Calculated properties

Calculations on orthorhombic Ra2CmO4 in Pbam, No. 55 with HSE yield a computed band gap of 1.63 eV.